{"compound": "HgGeS (11-20) surface", "space_group": "P3m1", "system": "d_slab = 10.7 Å", "method": "LDA", "electron affinity χ [eV]": 4.47}
{"compound": "Ga4AlP4Sb (0 1 0) surface", "space_group": "Cm", "system": "d_slab = 7.9 Å", "method": "HSE06", "electron affinity χ [eV]": 3.93}
{"compound": "Te2Se", "system": "sheet", "method": "LDA", "remark": "doubtful", "electron affinity χ [eV]": 5.28}
{"compound": "CaTiF6 (0 0 1) surface", "space_group": "Fm-3m", "system": "d_slab = 12.3 Å", "method": "HSE06", "electron affinity χ [eV]": 4.01}
{"compound": "InHBr (0 1 0) surface", "space_group": "C2/m", "system": "d_slab = 13.1 Å", "method": "HSE06", "electron affinity χ [eV]": 2.95}
{"compound": "CsO (1 1 0) surface", "space_group": "Cmce", "system": "d_slab = 13.3 Å", "method": "PBEsol", "electron affinity χ [eV]": 0.81}
{"compound": "Mg2STe (1 1 0) surface", "space_group": "I-42d", "system": "d_slab = 4.3 Å", "method": "MS1", "electron affinity χ [eV]": 2.64}
{"compound": "CaMg5P4 (11-20) surface", "space_group": "P-3m1", "system": "d_slab = 8.4 Å", "method": "LDA", "electron affinity χ [eV]": 3.39}
{"compound": "Al4P3As (11-20) surface", "space_group": "P3m1", "system": "d_slab = 5.8 Å", "method": "MS-PBEl", "electron affinity χ [eV]": 4.26}
{"compound": "PdSe6I2", "space_group": "P-1", "system": "sheet, 1 monolayer", "method": "HSE03", "electron affinity χ [eV]": 4.22}
{"compound": "AlSiTe", "space_group": "R-3m", "system": "sheet, 1 layer", "method": "LDA+SOC", "electron affinity χ [eV]": 3.68}
{"compound": "CaPbO3", "space_group": "Pnma", "system": "(100) surface, 8.9 Å film", "method": "HSE06", "electron affinity χ [eV]": 5.15}
{"compound": "RbScGeCl6 (11-20) surface", "space_group": "P312", "system": "d_slab = 6.7 Å", "method": "HSE06", "electron affinity χ [eV]": 2.92}
{"compound": "2H-MoSSe", "space_group": "P63mc", "system": "sheet, 3 layers", "method": "HSE06@PBE", "remark": "doubtful", "electron affinity χ [eV]": 5.34}
{"compound": "W2Mo3Se10", "space_group": "Cm", "system": "sheet, 2-layer slab", "method": "r²SCAN+D3(BJ)", "remark": "doubtful", "electron affinity χ [eV]": 3.87}
{"compound": "Ruddlesden-Popper Sr2TiO4 (1 0 0) surface", "system": "d_slab = 5.8 Å", "method": "r2SCAN", "electron affinity χ [eV]": 1.69}
{"compound": "Na2ZnSiSe4 (1 0 0) surface", "space_group": "I-4", "system": "d_slab = 6.7 Å", "method": "r2SCAN", "electron affinity χ [eV]": 3.14}
{"compound": "Pb3SnS4 (0 1 0) surface", "space_group": "P21/m", "system": "d_slab = 4.1 Å", "method": "HSE06", "electron affinity χ [eV]": 2.97}
{"compound": "wurtzite CdO (10-10) surface", "space_group": "P63mc", "system": "d_slab = 12.6 Å", "method": "PBEsol", "electron affinity χ [eV]": 5.43}
{"compound": "Pb2PdCl6 (0 0 1) surface", "space_group": "P21/c", "system": "d_slab = 12.1 Å", "method": "r2SCAN", "electron affinity χ [eV]": 4.84}
{"compound": "Ti2GeO6 (0 1 0) surface", "space_group": "C2/c", "system": "d_slab = 12.3 Å", "method": "LDA", "electron affinity χ [eV]": 3.70}
{"compound": "SrNiTeO6 (11-20) surface", "space_group": "P312", "system": "d_slab = 5.0 Å", "method": "r2SCAN", "electron affinity χ [eV]": 5.62}
{"compound": "AgCdGaTe3", "space_group": "Cm", "system": "(010) surface, 6.7 Å film", "method": "HISS+SOC", "electron affinity χ [eV]": 3.76}
{"compound": "Sb2SSe2", "space_group": "R3m", "system": "sheet, 3-layer slab", "method": "HSE03", "remark": "doubtful", "electron affinity χ [eV]": 5.76}